Crystal	Space group	Case	Functional	Result
Ge5Pd15PtTe6	Cm	(001) facet, slab: large	BEEF-vdW, on RPBE's structures	H adsorption energy (BEEF-vdW) -0.01 eV; S adsorption energy (BEEF-vdW) -0.35 eV; ΔE_H* − ΔE_S* from BEEF-vdW 0.35 eV
As7Ni7RhSSe8	P1	(100) facet, slab: large	BEEF-vdW, on RPBE's structures	H adsorption energy (BEEF-vdW) -0.22 eV
Al2PdRu	Pmma	(001) facet	BEEF-vdW, on RPBE's structures	H adsorption energy (BEEF-vdW) -0.10 eV; BEEF-vdW adsorption energy of CO -0.86 eV; ΔE_H* − ΔE_CO* (BEEF-vdW) 0.77 eV
B2 RuGa	Pm-3m	(110) surface, slab: large	BEEF-vdW, on RPBE's structures	H adsorption energy (BEEF-vdW) -0.23 eV
As3IrRh5	I-4m2	(103) facet, slab: large	BEEF-vdW, on RPBE's structures	H adsorption energy (BEEF-vdW) -0.33 eV; S adsorption energy (BEEF-vdW) -1.02 eV; ΔE_H* − ΔE_S* from BEEF-vdW 0.69 eV